Simulation summary

CrSb2 [Pnnm], (010) surface, 6.8 Å film; LDA (remark: doubtful: it includes the strain energy of another functional's geometry); surface energy σ 1.1 J/m^2
Mg [R-3m], (0001) surface, 13.0 Å film; PET-OMAD-S (machine-learned potential); surface energy σ 0.6 J/m^2; vs lab value: Mg (P63/mmc): mean surface energy 0.79 J/m²
(010)-oriented orthorhombic ScAlN2 surface [Pmmn], film thickness 6.5 Å; LDA (remark: doubtful: it includes the strain energy of another functional's geometry); surface energy σ 1.4 J/m^2
(11-20)-oriented rhombohedral MgHgSeTe surface [R3m], film thickness 4.4 Å; PBEsol; surface energy σ 0.3 J/m^2
Ti4NbN5 [Immm], (001) surface, 22.6 Å film; PBEsol; surface energy σ 2.9 J/m^2
(001)-oriented orthorhombic ZrO2 surface [Pnma], film thickness 9.7 Å; PBEsol; surface energy σ 0.8 J/m^2; vs lab value: ZrO2 (monoclinic, P21/c): mean surface energy 1.9 J/m² (surface enthalpy, derived from experimental data)
Hf4N3 [R3m], (11-20) surface, 4.8 Å film; MACE-MPA-0 (machine-learned potential); surface energy σ 2.1 J/m^2
(11-20)-oriented AlB2-type LuB2 surface, film thickness 11.3 Å; PBEsol; surface energy σ 2.8 J/m^2
(11-20)-oriented rhombohedral Ba2ScTaS6 surface [R-3], film thickness 10.6 Å; PBE; surface energy σ 0.4 J/m^2
(11-20)-oriented trigonal ScInAl2N4 surface [P3m1], film thickness 6.6 Å; r²SCAN+D3(BJ); surface energy σ 1.8 J/m^2
(100)-oriented orthorhombic Ga3AsSb2 surface [Imm2], film thickness 8.4 Å; PBEsol; surface energy σ 0.6 J/m^2
(100)-oriented orthorhombic TiNiGeSi surface [Pmn21], film thickness 7.6 Å; MACE-MPA-0 (machine-learned potential); surface energy σ 1.3 J/m^2
(10-10)-oriented alpha-GaN surface, film thickness 11.2 Å; PBE+D3(BJ) (remark: doubtful: it includes the strain energy of another functional's geometry); surface energy σ 1.9 J/m^2
(001)-oriented MoSi2-type Ti2Zn surface, film thickness 5.4 Å; PBE (remark: doubtful: it includes the strain energy of another functional's geometry); surface energy σ 2.5 J/m^2
Si2GeN4 [P21/m], (010) surface, 5.9 Å film; PBE (remark: doubtful: it includes the strain energy of another functional's geometry); surface energy σ 2.3 J/m^2
(100)-oriented marcasite-type FeSe2 surface [Pnnm], film thickness 11.7 Å; MACE-MPA-0 (machine-learned potential); surface energy σ 1.2 J/m^2
(100)-oriented orthorhombic IrSbTe surface [Pca21], film thickness 12.8 Å; PET-OMAD-S+D3(BJ) (machine-learned potential); surface energy σ 1.7 J/m^2
(110)-oriented fluorite-type NiSi2 surface, film thickness 13.5 Å; PBE; surface energy σ 1.1 J/m^2
(110)-oriented monoclinic CuP2 surface [P21/c], film thickness 7.1 Å; r²SCAN; surface energy σ 0.8 J/m^2
MgPbO3 [R3c], (11-20) surface, 8.1 Å film; PBEsol; surface energy σ 1.2 J/m^2
InGa [Pm-3m], (110) surface, 10.0 Å film; LDA (VWN) (remark: doubtful: it includes the strain energy of another functional's geometry); surface energy σ 0.5 J/m^2
(110)-oriented tetragonal SnGeTe2 surface [P4/mmm], film thickness 6.1 Å; MACE-MPA-0 (machine-learned potential); surface energy σ 0.1 J/m^2
(001)-oriented orthorhombic Ta2VC3 surface [Immm], film thickness 4.7 Å; MACE-MPA-0 (machine-learned potential); surface energy σ 2.9 J/m^2
SrGa4 [I4/mmm], (100) surface, 6.6 Å film; PBEsol; surface energy σ 0.8 J/m^2